{"compound": "Zn2Sn2SbP3", "space_group": "C2", "method": "r²SCAN+rVV10", "11 component of the elastic stiffness tensor in Voigt notation [GPa]": 119, "12 component of the elastic stiffness tensor in Voigt notation [GPa]": 50.8, "13 component of the elastic stiffness tensor in Voigt notation [GPa]": 35.0, "22 component of the elastic stiffness tensor in Voigt notation [GPa]": 102, "23 component of the elastic stiffness tensor in Voigt notation [GPa]": 50.7, "33 component of the elastic stiffness tensor in Voigt notation [GPa]": 116}